Q: What does DFT-r2SCAN give for V_C⁰ in cubic columbium carbide (simulation box of 54 atoms)?
A: The density of states N(E) averaged over approximately E_F ± 0.4 eV is 0.381 states/eV per atom.

Task: estimate the DFT-PBEsol result for V_Ta⁰ in TiTaSi₂ [No. 71] (+1% biaxial strain in the (010) plane of the ordered structure, 32-atom supercell).
Answer: density of states N(E) averaged over approximately E_F ± 0.4 eV 0.561 states/eV per atom

Q: What does DFT-PBEsol give for Ta3Nb2Si3C2 [Imm2]?
A: The density of states N(E) averaged over approximately E_F ± 0.4 eV is 0.635 states/eV per atom.

Task: estimate the DFT-PBEsol result for V_Ni⁰ (site 5 of 5) in Mn₃Co₂Ni₇ [No. 10] (simulation box of 24 atoms).
Answer: density of states N(E) averaged over approximately E_F ± 0.4 eV 1.389 states/eV per atom, spin polarisation of the electronic states near the Fermi level 19.33 %, total magnetization of the cell 25.97 μB and maximum local spin moment 2.854 μB

Q: What does DFT-PBE give for Ti₂CoNiSi₂ [No. 31]?
A: The density of states N(E) averaged over approximately E_F ± 0.4 eV is 0.709 states/eV per atom.

Q: What does rVV10 give for Zn_Co in alpha-cobalt metal [No. 194] (6.25% Zn substitution)?
A: The density of states N(E) averaged over approximately E_F ± 0.4 eV is 1.030 states/eV per atom, the spin polarisation of the electronic states near the Fermi level is -45.97 %, the total magnetization of the cell is 22.53 μB and the maximum local spin moment is 1.544 μB.

Task: estimate the DFT-PBE result for Ti₆V₃WSi₆ [No. 149] (remark: doubtful: the average over energy may be far from the value at the Fermi level itself, and can even change the other way).
Answer: density of states N(E) averaged over approximately E_F ± 0.4 eV 0.710 states/eV per atom

Q: What does DFT (LDA) give for RbKBa₆ [No. 187]?
A: The density of states N(E) averaged over approximately E_F ± 0.4 eV is 1.549 states/eV per atom and the E_mix (ref. KBa₃ and RbBa₃, both P63/mmc) is 0.179 meV per atom.